Na2Mn2S3 in C2/c; r2SCAN; bulk modulus 39 GPa